With r2SCAN, we obtain for EuAs2O6 (P-31m, no. 162) a Eu-5d N(EF) per eV per Eu atom of 0.002, a Eu-4f N(EF) per eV per Eu atom of 2.18, an As-4s N(EF) per eV per As atom of 0.007, an As-4p N(EF) per eV per As atom of 0.001 and an O-2p N(EF) per eV per O atom of 0.006. Calculations on Zr2Se (Pnnm, no. 58) with r2SCAN yield an interband part of Im ε(ω) at a photon energy of 3 eV of 14 and an interband part of Im ε(ω) at a photon energy of 5 eV of 8.0. With r2SCAN, we obtain for VSrTlO4 (P2_12_12_1, no. 19) a linear pressure coefficient of Eg of -41.4 meV/GPa, a calculated volume deformation potential of the band gap aV of 2.67 eV, a calculated dE_g^dir/d ln V of 2.60 eV and a bulk modulus (K) of 64.5 GPa. With r²SCAN + SOC, we obtain for YHBrCl (P-6m2, no. 187) a SOC-induced valence-band spin splitting of 2 meV and a conduction-band spin splitting of 0.00 meV. With r2SCAN, we obtain for Co2RhGa3 (P4/mmm) a free-carrier plasma energy without interband screening of 4.26 eV, a lowest principal unscreened plasma frequency of 3.03 eV, an energy of the lowest plasmon mode of 19.61 eV, an opaque-surface solar absorptance α_sol of 47 %, a visible light transmission (VLT) through a 10 nm film of 29 % and a width of the hyperbolic frequency range of 0.00 eV. With HSE06, we obtain for Ni3Mg2O8 (P6_3mc, no. 186) a calculated min. direct gap of 2.26 eV and a calculated band gap in the presence of spin-orbit coupling of 2.06 eV. With r2SCAN, we obtain for Rh3Tl2LiF12 (R-3m, no. 166) an EFG tensor eigenvalue Vzz for Li of 0.02 ×10²¹ V/m², an EFG asymmetry parameter η at the Li site of 0.00, a magnitude of CQ(Li) of 0.020 MHz, a highest pure quadrupole resonance frequency of lithium of 0.010 MHz, an EFG tensor eigenvalue Vzz for Tl of 2.35 ×10²¹ V/m² and an EFG asymmetry parameter η at the Tl site of 0.00. Calculations on TiScNa2S4 (P2/m, no. 10) with r2SCAN yield a 3d orbital population per Sc atom (occupied states) of 1.6, a 3d orbital population per Ti atom (occupied states) of 2.6, a normalized first moment of the occupied Ti 3d projected density of states about the VBM of -2.75 eV, a 3p orbital population per S atom (occupied states) of 5.0 and a normalized first moment of the occupied S 3p projected density of states about the VBM of -3.58 eV. Calculations on Ti2HfB6 (P6/mmm, no. 191) with r2SCAN yield a Hf-5d N(EF) per eV per Hf atom of 0.16, a Ti-3d N(EF) per eV per Ti atom of 0.32 and a B-2p N(EF) per eV per B atom of 0.030. With r²SCAN+U, we obtain for PuInNa2I6 (R3, no. 146) a magnitude of the Pu spin magnetic moment with spin-orbit coupling of 4.77 Bohr magnetons and a total spin magnetization with SOC of 4.86 μB per formula unit. Calculations on NbAmCa2O6 (Pc, no. 7) with r²SCAN shifted to the HSE06 gap yield a direct-transition absorption onset at α = 1 × 10⁴ cm⁻¹ of 3.25 eV, a calculated onset–gap separation (E_onset − E_gap) of 0.07 eV, a direct-transition absorption onset at α = 10 × 10⁴ cm⁻¹ of 3.39 eV, a coefficient of direct absorption for 589 nm light of 0.00 per μm and a photovoltaic efficiency limit of a 0.5 μm film from direct optical transitions of 2.1 %. Calculations on RhCa4 (Pm-3m, no. 221) with r2SCAN yield a Ca-3d N(EF) per eV per Ca atom of 0.56 and a Rh-4d N(EF) per eV per Rh atom of 0.22.